alpha-quartz SiO2 in P3221, B on Si's site next to interstitial Cu, charge -1, spin 1/2, about C2 symmetry, nucleus: O with 2 Si at 1.61 to 1.62 Å, 4.61 Å from the atom with the most spin, mean of 2 alike
functional: r²SCAN on HSE06 geometries
remark: this charge is never the stable one; in a test radical the isotropic part was over 25% off the all-electron value
isotropic hyperfine interaction with the oxygen-17 nucleus: -5.16 MHz
electron–nuclear dipolar coupling constant T for ¹⁷O (A∥ = A<sub>iso</sub> + 2T): -1.28 MHz

monoclinic hafnium(IV) oxide, hafnium–oxygen divacancy, charge -1, spin 1/2, on the O site with 3 Hf at a mean 2.08 Å, about C1 symmetry, nucleus: O with 3 Hf at 2.05 to 2.15 Å, 2.59 Å from the atom with the most spin
functional: PBEsol on HSE06 geometries
remark: this charge is never the stable one
isotropic hyperfine interaction with the oxygen-17 nucleus: -8.30 MHz
electron–nuclear dipolar coupling constant T for ¹⁷O (A∥ = A<sub>iso</sub> + 2T): -10.9 MHz
electric quadrupole interaction constant eQV_zz/h of O-17: 0.99 MHz
integrated spin magnetization in the atom's Voronoi volume: 0.067 electrons